DFT results

| crystal | space group | case | functional | remark | ΔEf [eV] |
|---|---|---|---|---|---|
| InGa4Al2As7 | R3m | neutral As vacancy (site 3 of 7), 42-atom cell, from the pure elements | HSE | doubtful: it includes the strain energy of another functional's geometry | 4.5 |